Ruddlesden-Popper Sr2TiO4 with 2 La_Sr + 2 Al_Ti in a supercell of 4 formula units, lowest arrangement found, stress-free, space group Pmma, the ideal Ruddlesden-Popper cell's axes a ≤ b, single domain at 0 K and fixed strain | DFT-PBEsol (remark: the same calculation in r2SCAN+rVV10 missed its lab check) | dielectric constant along b between fields of ±1 MV/cm 33.8 | induced dielectric polarization P_ind (E ∥ b, 1 MV/cm) 2.90 μC/cm² | b-axis energy storage density (ESD) at 1 MV/cm 1.44 J/cm³
model SiOCH: methylated a-SiO2, 2.8 Si-CH3 nm⁻², 1.4 OH nm⁻², Hf(NO3)4 adsorbed, slab cell with a surface area of 1.45 nm² | r2SCAN+rVV10 (remark: one patch of a glass that a learned potential made; the slab may have a lower form) | shortest Hf–O distance between the molecule and the surface (Hf in the molecule, O in the surface) 2.32 angstrom | shortest O–H distance between the molecule and the surface (O in the molecule, H in the surface) 2.09 angstrom | Bader net charge of the adsorbate -0.10 e